hexagonal KBaP in P6₃/mmc, no. 194 | DFT (PBEsol) | magnitude ratio of negative to positive mode contributions to the CTE at 300 K (PBEsol): 0.0 % | adiabatic dT/dP at T = 300 K (DFT-PBEsol): 17.7 K/GPa